First-principles data

the reaction MoH2Cp2* → MoHCp2* + H* on Mo(321) precovered with 10.8 H per nm², 1.67 nm² cell
functional: harmonic transition-state theory on RPBE//rev-vdW-DF2
remark: an adsorbate's ring lies on the surface, and has nearly left its metal; may be too fast, as any rise to the separated fragments isn't counted
log10 of the rate constant of the forward reaction in s⁻¹ at 200 °C: 12.0
log10 of the rate constant of the forward reaction in s⁻¹ at 300 °C: 12.1
log10 of the rate constant of the forward reaction in s⁻¹ at 400 °C: 12.2

Ni(CO)4* on Ni/Si-terminated NiSi(111) precovered with 6.9 CO/nm², supercell area of 1.16 nm²
functional: optB88-vdW//rev-vdW-DF2
remark: the same calculation in rev-vdW-DF2 missed its lab check on clean surfaces; the surface itself rearranges; an adsorbed state may be short-lived; it binds differently on the clean surface
change in adsorbate binding energy from the clean surface (positive = weakened, negative = strengthened): 0.45 eV

HF-induced splitting of Si(GeH3)3-OH (SiGe model cluster) at its Si–O bond with H3O⁺ as co-reactant under aqueous conditions, associative mechanism, 3 additional explicit waters, preformed etchant complex at 1 mol/L
functional: ωB97M-V/SMD//B3LYP-D4
remark: this method missed its lab check
relative electronic energy of the pre-reactive complex (separated reactants set to zero): -45.0 kJ/mol
relative electronic energy of TS1 (Si–F formation and H transfer, separated reactants set to zero): -18.0 kJ/mol
electronic energy change on forming the intermediate adduct from the isolated reactants: -35.4 kJ/mol
ΔE_el(separated reactants → product complex): -64.1 kJ/mol

third transition state in the aqueous cleavage of the Si-Ge bond of Si(OH)3-GeH3 (a cluster model of SiGe) by F⁻ with NH4⁺, 3 further explicit waters, etchant at 1 mol/L, its parts already together, associative path; at this point: H transfer
functional: B3LYP-D4/C-PCM
length of the Si–Ge bond to the leaving group: 4.142 Å
magnitude of the imaginary vibrational frequency: 1352 cm^-1

amorphous oxide of Ga and Zn in the atomic ratio 2:1, O atom (neighbours Ga at 1.83 Å (which has 4 O), Ga at 1.93 Å (4 O), Ga at 2.11 Å (5 O); 1.51 Å from the defect) at an O vacancy (charge +2; the missing O was bonded to 3 Ga; nearest metals Ga at 1.9 Å, Ga at 1.9 Å, Ga at 2.1 Å, Ga at 3.2 Å and Zn at 3.5 Å)
functional: DFT (r2SCAN)
remark: not checked against measurements; a learned potential made the glass; includes a lasting rearrangement of the glass; without the cell's charged background, about 0.2 eV higher per unit of positive charge; with the core hole its sign may differ
initial-state O 1s core-level shift (CLS) from the mean O binding energy in the defect-free film: 0.57 eV
O 1s BE shift (initial state only, same atom, defective minus pristine): 0.74 eV

ZnTe (space group F-43m), C on Te's site, charge -2, no free-carrier scattering, 1e20 defects/cm³
functional: r2SCAN + T-matrix and Boltzmann transport
remark: this method missed its lab check on dopants that give free carriers; the defect's scattering is probably a little low
lattice thermal conductivity at room temperature with a boundary scattering length of 20 nm: 2.27 W/m-K
lattice thermal conductivity at room temperature with a boundary scattering length of 100 nm: 4.44 W/m-K
lattice thermal conductivity at room temperature with a boundary scattering length of 1000 nm: 8.56 W/m-K

GaN:Be,Si (25 and 25 cat%, respectively), layered hexagonal structure with the layers fixed flat, cell and ions relaxed to zero stress, single Ga24Be12Si12N48 SQS cell
functional: r2SCAN+rVV10
mean Bader charge on Ga atoms: 1.70 e
mean Bader charge on Be atoms: 1.74 e
mean Bader charge on Si atoms: 3.13 e
mean Bader charge on N atoms: -2.07 e

P-on-Si substitution at the tetragonal-WSi2(110)/3C-SiC(111) coincidence interface, Si-terminated on the SiC side, minimum-energy site, areal solute density 1/0.71 nm⁻², commensurate 4:9 surface cells, θ = 0.2°, ε(SiC) = -1.7%, -2.5%
functional: DFT (r2SCAN)
remark: an idealized interface, with no sites tried inside the SiC
smallest P-Si spacing around the P solute: 2.25 Å
smallest P-W spacing around the P solute: 2.59 Å
Bader charge of the P solute: -1.06 e
Hirshfeld magnetic moment of the phosphorus solute: 0.00 Bohr magnetons
V_Vor(P solute): 15.1 Å3

amorphous InGaZnO_x (In/Ga/Zn molar ratio 2/1/3), Zn atom (bonded to 4 O; 3.90 Å from the defect) at interstitial H (charge +1; as a hydroxyl; nearest metals Ga at 2.5 Å, In at 2.5 Å, Ga at 2.8 Å, Zn at 2.9 Å and In at 2.9 Å)
functional: HSE06 on r2SCAN geometries
remark: such values missed their lab check; a learned potential made the glass
QCC C_Q for Zn-67: 36.6 MHz

H_i point defect near the interface of a-Y2O3 on a-SiO2, depth of 1.3 Å in amorphous SiO2 from interface 1, 1 O neighbor(s) in charge state +1, 1 Si neighbor(s) in charge state -1
functional: DFT (r2SCAN)
remark: one site in one model; a metastable level in HSE06; includes a wider rearrangement of the stack; not converged with the cell's size; the same calculation in HSE06 missed its lab check
(0/-1) charge transition level above the a-Y2O3 VBM: 0.09 eV

4H-silicon carbide, vanadium dopant on a Si site paired with a C vacancy defect, 4H polytype, charge +2, spin 1/2, on the hexagonal site of C and the quasi-cubic site of Si, about Cs symmetry, nucleus: Si with 4 C at 1.88 to 1.90 Å, 3.23 Å from the atom with the most spin, mean of 2 alike
functional: hybrid DFT (HSE06)
remark: the isotropic part lacks core polarization
isotropic part of the ²⁹Si hyperfine tensor: -11.8 MHz
axial spin-dipolar term b of the ²⁹Si A-tensor (A∥ = a_iso + 2b): -0.88 MHz

amorphous In-Ga-Zn oxide (In:Ga:Zn = 2:3:1), O atom (bonded to 2 In, 1 Ga and 1 Zn; 3.77 Å from the defect) at interstitial H (charge -1; as a hydroxyl; nearest metals Zn at 2.2 Å, In at 2.4 Å, In at 2.6 Å, In at 2.8 Å and Ga at 3.3 Å)
functional: DFT (r2SCAN)
remark: not checked against measurements; a learned potential made the glass; metals trap two of the electrons, and in HSE06 such forms are almost never as stable as charge +1; without the cell's charged background, about 0.2 eV higher per unit of positive charge; with the core hole its sign may differ
initial-state O 1s core-level shift (CLS) from the mean O binding energy in the defect-free film: -0.12 eV
O 1s BE shift (initial state only, same atom, defective minus pristine): -0.05 eV

bixbyite indium(III) oxide (space group No. 206), Ir dopant on an In site, charge +3, spin 3/2, on the In site with 6 O at a mean 2.18 Å, about S6 symmetry, nucleus: In with 6 O at 2.16 to 2.24 Å, 5.08 Å from the atom with the most spin, mean of 6 alike
functional: DD-PBE0 on HSE06 geometries
¹¹⁵In nuclear quadrupole coupling constant: 158 MHz
Voronoi atomic spin population ρ: 0.000 electrons

amorphous InGaZnO_x (In/Ga/Zn molar ratio 4/1/1), O atom (bonded to 3 In and 1 Ga; 2.81 Å from the defect) at an O vacancy holding one H (charge -1; as H on metal; the missing O was bonded to 3 In; nearest metals In at 2.0 Å, In at 2.1 Å, In at 2.3 Å, In at 3.1 Å and In at 3.3 Å)
functional: HSE06 on r2SCAN geometries
remark: such values missed their lab check; a learned potential made the glass; metals trap two of the electrons, and in HSE06 such forms are almost never as stable as charge +1; includes a lasting rearrangement of the glass; the sign means little, as η is near 1
C_Q(¹⁷O): 2.34 MHz

wet-etch step in which H3PO4 in water breaks the Zr-O bond of the ZrO2 cluster model Zr(OH)F2-OZr(OH)3, 3 further explicit waters, etchant at 1 mol/L, a second alternative to the lowest path found, a path on which the metal first binds the new group
functional: r2SCAN-D4/SMD//B3LYP-D4
remark: this method missed its lab check; the metal has fewer neighbors than in many solids, so may react far more easily than its film; the metal may hold too few waters; ωB97M-V's barriers on metals are below measured ones; forms with a further bridge, which can be much lower, were left out
overall free-energy barrier ΔG‡ (25 °C, largest climb from the reactants or any earlier minimum): 55.1 kJ/mol

elementary step *RuF5 + *Al → *RuF4 + *AlF on the Al–Ru-terminated (110) surface of RuAl
functional: harmonic transition-state theory on r2SCAN+rVV10//rev-vdW-DF2
remark: the same calculation in rev-vdW-DF2 missed its lab check on barriers; the energy of spin polarization is rev-vdW-DF2's; the slab's lower magnetic state isn't used
log10(k_rev/s⁻¹) at 300 °C, per site at unit coverages: -6.1